DFT results

With r2SCAN+U, we obtain for Li2CuFeO4 [P2/m, #10] a nearest neighbours (Cu–O) of 2.01 Å, a nearest neighbours (Fe–O) of 2.03 Å and a nearest neighbours (Li–O) of 2.11 Å.
With r²SCAN, we obtain for Ca2LaSc [P4mm, #99] a nearest neighbours (La–Sc) of 3.39 Å, a nearest neighbours (Ca–Sc) of 3.52 Å and a nearest neighbours (Ca–Ca) of 3.85 Å.
Calculations on K3Sr(CO3)(PO4) [P21/m, #11] with r²SCAN yield a nearest neighbours (C–O) of 1.29 Å, a nearest neighbours (P–O) of 1.55 Å, a nearest neighbours (Sr–O) of 2.42 Å and a nearest neighbours (K–O) of 2.61 Å.
Calculations on CsRb2SbCl6 [R3, #146] with r2SCAN+rVV10 yield a nearest neighbours (Sb–Cl) of 2.61 Å, a nearest neighbours (Rb–Cl) of 3.24 Å and a nearest neighbours (Cs–Cl) of 3.32 Å.